Calculated properties

When BiTaNbGe2Sb [No. 44] is calculated with PBE (remark: doubtful: it includes the strain energy of another functional's geometry), the formation energy referenced to the P4mm phases of BiNb2Ge2Sb and BiTa2Ge2Sb is -1.521 meV per atom.